hydroxylated bixbyite In2O3(111), with 3.4 bridging OH per nm², surface In atom (bonded to 5 O, and to Cl of the adsorbate; 1.3 Å below the adsorbate-free surface's top heavy atom) beside reacted HfCl4 (split into Cl3Hf (on In and O) and Cl (on In)), coverage 0.56 per nm²; r²SCAN on r²SCAN+rVV10 geometries (remark: other products may be lower); ground-state partial charge on In from Bader analysis 1.87 e; atoms-in-molecules (AIM) charge on In with the core vacancy present and its charge counted 2.29 e
tetragonal Ti2CN (space group I4_1/amd, no. 141), In diffusing by the vacancy mechanism, ordered compound, not a random alloy, X_Ti–V_Ti pair (X = migrating atom); r²SCAN; Q_Bader(In), lowest-energy state 1.54 e; m_In, lowest-energy state 0 Bohr magnetons; defect relaxation volume in the ground state 5.1 Å³; shortest In-C distance in the lowest-energy state 2.18 angstrom; shortest In-N distance in the lowest-energy state 2.18 angstrom